Calculated properties

r²SCAN+rVV10 predicts that the etch step (*O)2SiF2 + CF2(g) → (*O)SiF2-CF2-*O (CF2 inserting into the Si-O back bond) on F/SiO2(0001) (α-quartz, F coverage 9.7 nm⁻²) (periodic slab with a lateral area of 1.44 nm²) has a change in outward dipole moment per cell from the initial surface to the transition state of 0.07 e Å and a change in outward dipole moment per cell from the initial surface to the adsorbed products of -0.04 e Å. r²SCAN+rVV10 predicts that the etch step *NH + HBr(g) → Br (on 1 Ga) + *NH-H (HBr splitting its H-Br bond) on GaN(10-10) with all outermost Ga and N atoms singly capped by F and H respectively (periodic slab with a lateral area of 0.99 nm²) has a change in outward dipole moment per cell from the initial surface to the adsorbed products of -0.05 e Å. r²SCAN+rVV10 gives the etch step (*Ge)3GeF + HF(g) + HF(g) → (*Ge)2GeF2 + *GeH + HF(g) (HF breaking the Ge-Ge back bond, with a second HF as the proton's relay) on Ge(111) with a single hydrogen atom chemisorbed on each first-layer germanium atom (periodic slab with a lateral area of 1.25 nm²) a change in outward dipole moment per cell from the initial surface to the transition state of -0.43 e Å and a shift in the out-of-plane dipole per cell relative to the pre-step surface (positive toward vacuum, after reaction and loss of any volatile product) of -0.12 e Å. r²SCAN+rVV10 gives the etch step (*Si)2(*SiCl)SiCl + CF2(g) → (*Si)(*SiCl)SiCl-CF2-*Si (CF2 inserting into the Si-Si back bond) on Cl-terminated Si(100)-(2×1) (one Cl per dimer atom) (periodic slab with a lateral area of 1.18 nm²) a change in outward dipole moment per cell from the initial surface to the transition state of 0.07 e Å, a Hirshfeld charge of the reacting C in the TS of 0.10 e and a change in outward dipole moment per cell from the initial surface to the adsorbed products of -0.03 e Å. r²SCAN+rVV10 gives the etch step (*N)2(*NH)SiF + HF(g) → (*N)2SiF2···*NH2 (HF adding across the Si-N back bond (to *NH)) on β-Si3N4(0001) with OH and NH coverages of 6.0 and 6.0 nm⁻² (periodic slab with a lateral area of 1.50 nm²) (remark: the surface is metastable, as it has a lower form) a change in outward dipole moment per cell from the initial surface to the transition state of -0.03 e Å and a change in outward dipole moment per cell from the initial surface to the adsorbed products of 0.12 e Å. r²SCAN+rVV10 gives a neutral Ge atom on C's site in H-covered diamond(111) (periodic cell with a 0.88 nm² cross section) a change in the cell's outward dipole (with Ge in the top atomic layer, from the slab with Ge in the eighth atomic layer) of -0.01 e Å, a change in the cell's outward dipole (with Ge in the second atomic layer, from the slab with Ge in the eighth atomic layer) of 0.03 e Å, a change in the cell's outward dipole (with Ge in the third atomic layer, from the slab with Ge in the eighth atomic layer) of -0.01 e Å and a change in the cell's outward dipole (with Ge in the fourth atomic layer, from the slab with Ge in the eighth atomic layer) of -0.01 e Å. r²SCAN+rVV10 gives the etch step CHF3(g) → CF2 (near the surface, with no covalent bond to it) + F (on 1 Al) + H (on 1 N) (CHF3 breaking its C-F bond) on adsorbate-free AlN(10-10) (periodic slab with a lateral area of 0.93 nm²) a change in outward dipole moment per cell from the initial surface to the adsorbed products of -0.13 e Å. r²SCAN+rVV10 predicts that a neutral C atom on Si's site in clean Si(001)-2×1, strained by −3.0% in its plane (periodic cell with a 2.22 nm² cross section) (remark: includes a rearrangement of the surface) has a change in the cell's outward dipole (with C in the third atomic layer (under a dimer row), from the slab with C in the ninth atomic layer) of -0.01 e Å. r²SCAN+rVV10 gives the etch step (*Si)2SiCl2 → the surface without it + SiCl2(g) (SiCl2 leaving; once the site has reacted with 1 Cl2) on chlorine-passivated Si0.5Ge0.5(100)-2×1 surface with a single Cl bonded to every dimer atom (Si site, nearest neighbors before the step: Cl 2.04 Å, Cl 2.06 Å, Si 2.33 Å, Si 2.33 Å, bond broken: 2.33 Å, cell area: 1.22 nm²) (remark: includes the strain of a crowded layer; one random arrangement of the alloy) a shift in the out-of-plane dipole per cell relative to the pre-step surface (positive toward vacuum, after reaction and loss of any volatile product) of -0.01 e Å. r²SCAN+rVV10 gives the reaction PH2C(CH3)3(g) → PHC(CH3)3* + H* (dissociative adsorption; PHC(CH3)3 goes to the In atom and H to the P atom) at two top atoms that surface each other across a trough (bare In and bare P) on clean InP(110) (1.47 nm² cell) a change in outward dipole moment per cell from the initial surface to the transition state of 0.35 e Å and a change in the cell's outward dipole (with the products adsorbed, from the surface before the step) of 0.16 e Å. r²SCAN+rVV10 predicts that the reaction GaCl(g) → GaCl* (adsorption of a growth species) on clean GaP(001)-2×4 with mixed dimers (2.36 nm² cell) (remark: a bond of the slab itself opens) has a change in the cell's outward dipole (with the molecule adsorbed, from the slab before adsorption) of -0.52 e Å.